Calculated properties

Si8C5Ge3 (space group Cm), As replacing Ge (site 1 of 3), 1 in 6; GGA-PBEsol (remark: doubtful: it relaxed to a cell whose proportions differ from the given one's by over 8%); DOS near E_F (about ±0.4 eV) 0.167 states/eV per atom
LaPt3PdB (space group P-31m); r²SCAN; DOS near E_F (about ±0.4 eV) 0.322 states/eV per atom
TiPdTe4 (space group P-3m1), Zr replacing Ti, 1 in 4; SCAN+rVV10; DOS near E_F (about ±0.4 eV) 0.545 states/eV per atom
Ti2CrN3 (space group P-3m1), neutral missing Cr atom, 48-atom cell; GGA-PBEsol; DOS near E_F (about ±0.4 eV) 0.417 states/eV per atom; spin polarization ratio near the Fermi energy 4.45 %; net magnetic moment of the simulation cell (spin only) 14.38 μB; maximum local spin moment 2.033 μB
ordered Zr0.5Ti0.5Se2 (space group P2/m); vdW-DF3-opt2; DOS near E_F (about ±0.4 eV) 0.290 states/eV per atom
Sc2IrCrO8 (space group Cmmm); vdW-DF; DOS near E_F (about ±0.4 eV) 0.416 states/eV per atom; spin polarization ratio near the Fermi energy 24.37 %; maximum local spin moment 1.373 μB
Nb4W3C3N4 (space group P3m1), Zr replacing W (site 3 of 3), 8.33% Zr; r²SCAN; DOS near E_F (about ±0.4 eV) 0.214 states/eV per atom
CaIr2RhAl4 (space group R-3m), Ru replacing Ir, 12.5% Ru; GGA-PBEsol; DOS near E_F (about ±0.4 eV) 0.257 states/eV per atom
Ti23PdIr8 (space group I-4m2); HSE06; DOS near E_F (about ±0.4 eV) 0.821 states/eV per atom
In3Te4 (space group R-3m); SG4; DOS near E_F (about ±0.4 eV) 0.263 states/eV per atom
RhAl5 (space group I4/mcm); LDA; DOS near E_F (about ±0.4 eV) 0.338 states/eV per atom
LaNiRuGe2 (space group I-4m2), neutral Ni on the Ru site, 25-atom cell; vdW-DF2; DOS near E_F (about ±0.4 eV) 0.708 states/eV per atom
La2AgBi (space group P4/mmm), Cu replacing Ag, 1 in 8; r2SCAN+SOC; DOS near E_F (about ±0.4 eV) 0.846 states/eV per atom
Fe6PtNi5 (space group Cmmm); r²SCAN; DOS near E_F (about ±0.4 eV) 0.623 states/eV per atom; spin polarization ratio near the Fermi energy -55.95 %; maximum local spin moment 3.033 μB
Sr2Cu4Ga3Sn (space group P-4m2), neutral missing Ga atom (4-fold site), 30-atom cell; GGA-PBEsol; DOS near E_F (about ±0.4 eV) 0.474 states/eV per atom
YMnSi (space group Pnma); HSE12; DOS near E_F (about ±0.4 eV) 0.452 states/eV per atom; maximum local spin moment 4.237 μB
Sc2AuAg3 (space group P4mm), Ga replacing Au, 1 in 4; HSE12; DOS near E_F (about ±0.4 eV) 0.201 states/eV per atom
Ti2TlInSn2 (space group Pm); GGA-PBEsol; DOS near E_F (about ±0.4 eV) 0.610 states/eV per atom
Ba4Ge2O (space group P2_1/m); SCAN+rVV10; DOS near E_F (about ±0.4 eV) 0.300 states/eV per atom
molybdenum phosphide (space group P6_3/mmc), neutral interstitial P, under +1% of biaxial strain in the (0001) plane, 36-atom cell; r²SCAN; DOS near E_F (about ±0.4 eV) 0.372 states/eV per atom
Ti3Ge2 (space group P4/mbm), neutral Ge on the Ti site (4-fold site), 30-atom cell; r²SCAN; DOS near E_F (about ±0.4 eV) 0.663 states/eV per atom
La2AuCu4Si3 (space group C222); r²SCAN; DOS near E_F (about ±0.4 eV) 0.398 states/eV per atom
TiNbCAs (space group P-3m1), B replacing C (next to 6 Nb), 1 in 8; r²SCAN; DOS near E_F (about ±0.4 eV) 0.294 states/eV per atom
CaLaNi4In2 (space group Pmm2); MS-B86bl; DOS near E_F (about ±0.4 eV) 0.731 states/eV per atom